First-principles data

DD-RSH-CAM with spin-orbit coupling gives thallium fluoride in P4/nmm an offset of the lowest direct gap above the band gap calculated with DD-RSH-CAM of 0.31 eV.
DD-RSH-CAM with spin-orbit coupling predicts that Br6 In1 Sc1 in R3 has an offset of the lowest direct gap above the band gap calculated with DD-RSH-CAM of 0.00 eV.